Task: estimate the r²SCAN+rVV10 result for BiSe3Te [P21/m].
Answer: magnetic moment 0.0 μB/atom

Task: estimate the r2SCAN result for Ba2Fe3O8Y [P4/mmm].
Answer: formation enthalpy -2.5 eV atom⁻¹

Q: What does r2SCAN give for O8SrTe3 [P42/m]?
A: The shear modulus of elasticity is 30 GPa and the elastic modulus (E) is 81 GPa.

Task: estimate the r²SCAN with the RPA's correction result for a neutral O vacancy (V_O) in BaO3Zn2 [Immm].
Answer: energy to create a vacancy of the most electronegative constituent (RPA-corrected) 4.87 eV

Task: estimate the r2SCAN result for F4H7N [R3c].
Answer: high-frequency dielectric constant ε_∞ (r2SCAN) 1.85

Q: What does r2SCAN give for Fe4Si7Ti4 [I4/mmm]?
A: The shear modulus of elasticity is 121 GPa and the elastic modulus (E) is 293 GPa.

Task: estimate the the study of adsorption in the RPA (on RPBE's orbitals and structures) result for the (10-10) surface plane of Mg2Pd3Sc3 [P63/mcm].
Answer: RPA site-preference energy of CO (top minus best other site) 0.04 eV

Q: What does r²SCAN, against HSE06's band edges give for interstitial O in Cu2CdSiS4 [Pmn21]?
A: The acceptor ionization energy is 1.22 eV and the depth of the defect's deepest level from the nearer band edge is 1.12 eV.

Q: What does a search for surface states (r²SCAN) give for Ti3SnO8 [P2]?
A: The calculated E_g(surface, semilocal) is 2.58 eV.

Task: estimate the r²SCAN+rVV10 result for LiMoO4Rb [Cc].
Answer: mass per unit volume 3.35 g/cm³, decomposition energy ΔE_d (compound minus competing phases) -2 meV atom⁻¹ and cohesive energy E_c 5.15 eV atom⁻¹

Task: estimate the r²SCAN+rVV10 result for LaMgPdSi2 [I-4m2].
Answer: magnetic moment 0.0 μB/atom

Task: estimate the r2SCAN result for AsCuPtSe2 [Cmc21].
Answer: magnetic moment 0.0 μB/atom